When LiHfRhPb (F-43m) is calculated with rVV10, the bulk modulus B is 113 GPa.